Calculated properties

| compound | space group | system | method | remark | result |
|---|---|---|---|---|---|
| Fe2PdNi | I4/mmm | (100) surface, 7.2 Å film | MACE-MPA-0 (machine-learned potential) | - | surface energy 2.00 J/m2 |
| monoclinic Cu2InO4Sc | C2/m, no. 12 | Ag at the Cu position (site 2 of 3), 1 out of 8 | DFT (PBEsol) | - | substitution energy 0.60 eV |
| B2 cobalt monoaluminide | Pm-3m, no. 221 | Mn at the Al position, 6.25% Mn doping | SOGGA11 | - | density of states within about 0.4 eV of the Fermi level 0.569 states/eV per atom; spin polarisation near the Fermi level 15.92 %; net spin moment of the cell 5.028 μB; largest spin moment on one atom 3.088 μB |
| triclinic ordered Ta0.5Nb0.5C | P-1, no. 2 | - | r2SCAN meta-GGA | - | density of states within about 0.4 eV of the Fermi level 0.329 states/eV per atom |
| triclinic Ir2Ta | P-1, no. 2 | - | DFT (PBEsol) | - | density of states within about 0.4 eV of the Fermi level 0.621 states/eV per atom |
| Cd3Zn3S4Se2 | P-4m2 | - | DFT (PBEsol) | - | calculated widest gap near the Fermi level 1.080 eV; calculated gap between filled and empty levels 1.080 eV |
| monoclinic ordered AgIn0.5Ga0.5SeTe | C2, no. 5 | Sb at the Se position, 1 out of 8 | DFT-LDA | doubtful | net spin moment of the cell 0.000 μB; largest spin moment on one atom 0.000 μB |
| orthorhombic Ir2NbSb2Y | Pmn21, no. 31 | - | HSE06 hybrid DFT | - | calculated band gap 1.25 eV |
| orthorhombic ordered Hf0.25Zr0.5Ti0.25O2 | Imm2, no. 44 | - | DFT (PBEsol) | - | volume 12.0 Å³/atom |
| (110)-oriented tetragonal ordered PdGe0.5Si0.5 surface | P4mm, no. 99 | 14.5 Å thick layer | r2SCAN+rVV10 | doubtful | work function 4.77 eV |
| tetragonal Al2CoCrRh2Ti2 | P-4m2, no. 115 | Ru at the Rh position (site 1 of 2), 1 out of 8 | r2SCAN meta-GGA | - | substitution energy 0.12 eV |
| (111)-oriented L12 GeNi3 surface | - | 4.1 Å thick layer | r2SCAN meta-GGA | - | mean distance to the nearest neighbour 2.440 Å; distance between the film's outermost nuclei 2.206 Å; shortest distance between two atoms 2.419 Å |